First-principles data

[r²SCAN] Ta2NbRu in Fm-3m: ε2^inter(3 eV) = 21, ε2^inter(5 eV) = 15
[r²SCAN] PaPtBe in P6_3/mmc: ε2^inter(0.5 eV) = 26, ε2^inter(0.75 eV) = 29, ε2^inter(1 eV) = 30, ε2^inter(1.25 eV) = 33, ε2^inter(1.5 eV) = 35, ε2^inter(2 eV) = 21
[r²SCAN] Y2Ir3Al in R-3m: ε2^inter(3 eV) = 16, ε2^inter(5 eV) = 7.5
[r²SCAN] eta-carbide Nb3Cr3C: ε2^inter(3 eV) = 21, ε2^inter(5 eV) = 10
[r²SCAN] Ca2MgZn2 in Cmmm: ε2^inter(0.5 eV) = 76, ε2^inter(0.75 eV) = 61, ε2^inter(1 eV) = 21, ε2^inter(1.25 eV) = 14, ε2^inter(1.5 eV) = 11, ε2^inter(2 eV) = 9.4
[r²SCAN] Pd3AgZn12 in P4/mmm: ε2^inter(0.5 eV) = 48, ε2^inter(0.75 eV) = 22, ε2^inter(1 eV) = 8.3, ε2^inter(1.25 eV) = 4.2, ε2^inter(1.5 eV) = 5.6, ε2^inter(2 eV) = 13
[r²SCAN] Au4GaSb in P-1: ε2^inter(3 eV) = 8.0, ε2^inter(5 eV) = 5.0
[r²SCAN] Pd7CuP2 in I4/mmm: ε2^inter(3 eV) = 12, ε2^inter(5 eV) = 5.8